Simulation summary

Q: What does DLPNO-CCSD(T)/CBS//B3LYP-D4 plus ωB97M-V/SMD solvation give for the aqueous reaction H3PO4 + Ga(OH)2(NHGa(OH)2(H2O))(H2O) → P(O)(OH)2(OGa(OH)2(H2O)) + Ga(OH)2(NH2)(H2O) (undissociated molecules at 1 mol/L in pure water, no explicit solvent) (remark: checked against only a few measurements)?
A: The Δ_rG(25 °C) is -50.1 kJ/mol.

Q: What does rev-vdW-DF2 give for a single iodine solute atom on a substitutional site 4.6 Å below the (100) surface of tungsten (remark: this method missed its lab check on pure metals)?
A: The energy to replace one tungsten atom with iodine, referred to gaseous HI less half a molecule of H2 and to solid tungsten is 5.14 eV.

Task: estimate the r2SCAN+rVV10 result for one CH4 molecule in glassy SiO2 (at one cell's bottleneck, in a ring of 9 Si and 9 O atoms, centred 2.05 Å from the nearest atom of the undisturbed glass, closest contact H to O 1.96 Å, at the transition state) (remark: a learned potential made the glass).
Answer: harmonic vibrational frequency of the guest's 7th highest mode with the glass atoms frozen 1360 1/cm, harmonic vibrational frequency of the guest's 8th highest mode with the glass atoms frozen 1340 1/cm, harmonic vibrational frequency of the guest's 9th highest mode with the glass atoms frozen 1320 1/cm, harmonic vibrational frequency of the guest's 10th highest mode with the glass atoms frozen 450 1/cm, harmonic vibrational frequency of the guest's 11th highest mode with the glass atoms frozen 430 1/cm and harmonic vibrational frequency of the guest's 12th highest mode with the glass atoms frozen 370 1/cm

Task: estimate the r2SCAN on PBEsol geometries result for non-crystalline Cu20Si80 (melt-quenched) (remark: not fully relaxed; a learned potential made the glass).
Answer: DOS at the Fermi level 0.17 states/(eV atom)

Task: estimate the LDA result for In-doped rocksalt Ga0.75Sc0.25N with 2.08% of the cation sites substituted (stress-free, one quasi-random Ga35Sc12InN48 cell) (remark: not checked against measurements).
Answer: unit-cell dimension a 4.264 angstrom

Q: What does ωB97M-V//r2SCAN+rVV10 give for the reaction Hf* + 4 F* + 3 C2H6(g) → Hf vacancy + HfF(C2H5)3(g) + 3 HF(g) at a top Hf atom (originally bonded to 6 F) on HfF4 in the amorphous phase (1.39 nm² cell) (remark: r2SCAN+rVV10 missed its lab check on which materials etch; one site of one small amorphous model)?
A: The overall reaction energy per atom removed is 10.37 eV.

Q: What does scalar-relativistic ωB97M-V give for the Ti + Te system (two neutral atoms in free space) (lowest electronic state found, relative to the separate atoms) (remark: not checked against measurements)?
A: The interaction energy at a separation of 2 Å is -0.364 eV and the interaction energy at a separation of 2.2 Å is -2.341 eV.

Task: estimate the r2SCAN+rVV10 result for polar o-ZrO2 with 6.25% of the cations replaced by Ge ((001) film at 0% biaxial strain, one quasi-random Zr30Ge2O64 cell, uniform polarization reversal with oxygen crossing the cation planes, through Pbcm) (remark: this method missed its lab check; real films switch at far lower fields).
Answer: intrinsic switching field from the maximum slope of the energy path, forward 17.3 MV/cm and intrinsic E_c from the steepest slope of the path (backward) 17.3 MV/cm

Task: estimate the HSE06 on r2SCAN geometries result for a Ga atom (bonded to 4 O; 2.85 Å from the defect) at interstitial H (charge -1; as H on metal; nearest metals Ga at 1.6 Å, Zn at 2.0 Å, Ga at 2.7 Å, Ga at 2.8 Å and Zn at 3.0 Å) in amorphous InGaZnO4 generated with a cooling rate of 3 K/ps (remark: such values missed their lab check; a learned potential made the glass; usually not the lowest form at this charge).
Answer: ⁷¹Ga quadrupole coupling constant (C_Q) 25.5 MHz

Task: estimate the RPBE//r2SCAN+rVV10 result for the reaction OH* + H* → H2O(g) (recombinative desorption) at two neighbouring top atoms (Ga-OH and Ga-H) on otherwise H-terminated GaN(0001) (H on three top atoms in four, 1.05 nm² cell) (remark: not checked against measurements).
Answer: ΔE_rxn (separated products) 2.16 eV, ΔE_r to the adsorbed product state, prior to desorption 1.42 eV and energy required to desorb the gaseous product 0.75 eV

Task: estimate the LDA result for Y-doped polar orthorhombic ZrO2 (Pca2₁) with Y on 12.5% of cation sites and charge-compensating vacancies on 3.12% of O sites (stress-free, one quasi-random Zr28Y4O62 cell) (remark: not checked against measurements; a more distorted form of the stress-free polar phase is lower).
Answer: bulk modulus K (VRH) 217 GPa and G_VRH 88 GPa

Q: What does LAK on r2SCAN geometries give for an O atom (bonded to 2 In and 3 Zn; 3.34 Å from the defect) at an O vacancy (charge +2; the missing O was bonded to 3 In and 2 Zn; nearest metals Zn at 2.2 Å, In at 2.4 Å, In at 2.4 Å, Zn at 2.4 Å and In at 2.6 Å) in amorphous indium zinc oxide with an atomic In:Zn ratio of 1:2 (remark: such values missed their lab check; a learned potential made the glass)?
A: The oxygen-17 quadrupolar coupling C_Q is 2.05 MHz.

Task: estimate the r2SCAN+rVV10//rev-vdW-DF2 result for the reaction PH2* → PH* + H* on Si-terminated hexagonal MoSi2(10-11) (remark: the same calculation in rev-vdW-DF2 missed its lab check; the surface itself rearranges; the saddle is mainly another motion than the bond's breaking).
Answer: activation energy (E_a) relative to the adsorbed reactant state 0.84 eV

Task: estimate the LAK on r2SCAN geometries result for an H atom (of a hydroxyl; nearest O at 0.982 and 1.76 Å; its O has Zn at 1.92 Å (which has 4 O), Zn at 2.05 Å (3 O)) at interstitial H (charge -1; as a hydroxyl; nearest metals Zn at 2.5 Å, Zn at 2.5 Å, Zn at 2.6 Å, Zn at 2.8 Å and Zn at 3.0 Å) in amorphous indium gallium zinc oxide with an atomic ratio of In:Ga:Zn = 1:3:6 (remark: such values missed their lab check, which had only other elements; a learned potential made the glass; it may ionize in a larger cell; metals trap two of the electrons, and in HSE06 such forms are almost never as stable as charge +1).
Answer: C_Q (e²qQ/h) of ²H 0.236 MHz and η_Q 0.07

Q: What does ωB97M-V//ωB97X-D3(BJ) give for electron-impact dissociative attachment of TiI2 gas forming TiI and I⁻ (remark: not checked against measurements)?
A: The 0 K thermochemical limit for the reaction is 0.59 eV.

Q: What does r2SCAN+rVV10 give for SiMe3Cl adsorbed on bare TiN(111), ending in Ti (coverage 1.08 per nm², intact) (remark: this method missed its lab check; the slab's magnetism is unchecked; the slab's magnetism is probably much exaggerated; at best metastable, as a reacted form is lower in r2SCAN+rVV10)?
A: The electronic adsorption energy ΔE_ads, exothermic negative is -0.90 eV.

Q: What does rev-vdW-DF2//r2SCAN+rVV10 give for H2 adsorbed on a full inhibitor layer of pyrrole (bound by pyrrole + OH* → C4H4N* + H2O; 2.7 per nm²) on amorphous Al2O3 with 7.2 OH per 100 Å² of surface (1.11 nm² cell) (remark: r2SCAN+rVV10 missed its lab check on layers' densities and losses; one patch of a glass that a learned potential made; the slab has a lower form)?
A: The molecular adsorption energy, E(surface + molecule) − E(surface) − E(molecule) is -0.10 eV.

Q: What does LDA give for polar o-ZrO2 with 6.25% of the cations replaced by Ce (stress-free, one quasi-random Zr30Ce2O64 cell, single domain, axis 1 the long one and 3 along the polarization as counted from fluorite) (remark: not checked against measurements)?
A: The stress-form piezoelectric constant (e33) is -1.90 C/m², the stress-form piezoelectric constant (e31) is -1.12 C/m², the stress-form piezoelectric constant (e32) is -1.73 C/m², the stress-form piezoelectric constant (e15) is -0.13 C/m² and the stress-form piezoelectric constant (e24) is 0.78 C/m².

Q: What does PBEsol give for the Σ43 (335)[1-10] symmetric tilt grain boundary in bcc Ta (remark: not checked against measurements; a lower structure may exist; may depend on the cell's size)?
A: The work of separation is 5.05 J m-2.

Q: What does r2SCAN give for C migration by the interstitial mechanism in TiSi [Pnma] (at the highest saddle for diffusion in three dimensions, C next to 2 Ti and 3 Si)?
A: The lower local-mode energy ħω_⊥ of carbon transverse to the path (frozen host) is 62 meV and the vibrational quantum of C for the higher of two modes orthogonal to the reaction coordinate (rigid host) is 110 meV.

Task: estimate the PBE0-D3(BJ) result for gaseous Mo(OMe)6.
Answer: permanent dipole moment 0.18 D, energy of the highest-lying occupied molecular orbital -7.44 eV, calculated ΔE_HOMO-LUMO 5.15 eV, ZPE correction to the electronic energy 663.2 kJ/mol, S°_298 598 J/(mol K) and ω of the strongest IR band (harmonic) 582 1/cm

Q: What does PBEsol on r2SCAN geometries give for Mo interstitial in a-Zn2SiO4 (charge +3, mean over cells) (remark: not checked against measurements; a learned potential made the glass; a saddle is unconfirmed)?
A: The E_m for migration 10 Å away from the lowest-energy site is 3.77 eV.

Q: What does HSE06 on r2SCAN geometries give for a Ga atom (bonded to 4 O; 3.56 Å from the defect) at interstitial H (charge +1; as a hydroxyl; nearest metals Ga at 2.5 Å, Ga at 2.5 Å, Ga at 2.7 Å, Ga at 3.3 Å and Ga at 3.5 Å) in amorphous In-Ga oxide (In:Ga = 1:2) (remark: such values missed their lab check; a learned potential made the glass)?
A: The ⁷¹Ga quadrupole coupling constant (C_Q) is -11.9 MHz.

Task: estimate the scalar-relativistic r2SCAN result for the Se + Ag system (two neutral atoms in free space) (lowest electronic state found, spin-unrestricted).
Answer: ⟨S²⟩ at 0.3 Å 0.75, ⟨S²⟩ at 0.35 Å 1.75, ⟨S²⟩ at 0.4 Å 0.75, ⟨S²⟩ at 0.45 Å 0.75, ⟨S²⟩ at 0.5 Å 0.75 and ⟨S²⟩ at 0.6 Å 0.76